First-principles data

* 3C-silicon carbide: DFT-PBE (remark: doubtful: it includes the strain energy of another functional's geometry) relative energy vs. the P3m1 polymorph 0.60 meV atom⁻¹